Simulation summary

Bi2O6SnSr in #146 / DFT-r2SCAN / nearest neighbours (Sn–O) 2.06 Å / nearest neighbours (Bi–O) 2.24 Å / nearest neighbours (Sr–O) 2.40 Å
Pd4Sc2Sn3 in #164 / DFT-r2SCAN / nearest neighbours (Pd–Sn) 2.69 Å / nearest neighbours (Sc–Pd) 2.75 Å
La5RuPt2 in C2/m / DFT-r2SCAN / nearest neighbours (La–Ru) 2.80 Å / nearest neighbours (La–Pt) 2.92 Å
Cs2InO12Pu3 in #12 / r2SCAN+U / nearest neighbours (Pu–O) 1.88 Å / nearest neighbours (In–O) 2.13 Å / nearest neighbours (Cs–O) 3.34 Å
Cu4GaSi3Th2 in #115 / DFT-r2SCAN / nearest neighbours (Cu–Si) 2.36 Å / nearest neighbours (Cu–Ga) 2.44 Å / nearest neighbours (Th–Si) 3.13 Å
Sc2HfAl3 in Imma / DFT-r2SCAN / nearest neighbours (Hf–Al) 2.95 Å / nearest neighbours (Sc–Al) 2.98 Å
I6Na2PmTl in #146 / r2SCAN+rVV10 / nearest neighbours (Pm–I) 3.10 Å / nearest neighbours (Na–I) 3.14 Å / nearest neighbours (Tl–I) 3.38 Å
Cs6F5H in #12 / r2SCAN+rVV10 / nearest neighbours (Cs–F) 2.93 Å / nearest neighbours (Cs–H) 3.05 Å
Ni3Pd2W in #65 / DFT-r2SCAN / nearest neighbours (W–Ni) 2.53 Å / nearest neighbours (Ni–Pd) 2.56 Å
Hf4CoAg in P4/mmm / DFT-r2SCAN / nearest neighbours (Hf–Co) 2.76 Å / nearest neighbours (Hf–Ag) 3.01 Å
K3MnO3Se in #161 / DFT-r2SCAN / nearest neighbours (Mn–O) 1.67 Å / nearest neighbours (Mn–Se) 2.33 Å / nearest neighbours (K–O) 2.70 Å
FrTaTeO6 in P312 / DFT-r2SCAN / nearest neighbours (Te–O) 1.94 Å / nearest neighbours (Ta–O) 2.00 Å / nearest neighbours (Fr–O) 3.16 Å